First-principles data

HSE06 (relaxed in HSE06) predicts that O interstitial in an amorphous In-Ga mixed oxide (In:Ga = 2:1 by moles of metal) (site forming a peroxide O–O dimer in charge state 0, first O bound to In (2.15 Å) and In (2.15 Å), second to Ga (1.93 Å) and In (2.30 Å)) (remark: a learned potential made the glass; not checked against measurements, and a related check on crystals missed; the RPA puts such levels lower in energy; one site in one model) has an E_c − ε(0/2-) of 0.54 eV.

r²SCAN gives substitutional Cl on the O site in amorphous In-Zn-O (In:Zn = 5:1) (site-averaged) (remark: a learned potential made the glass; not checked against measurements; some sites trap no further electrons; some of its traps are shallow in r2SCAN, and may ionise in a larger cell) an E_c − ε(+/-) of -1.70 eV.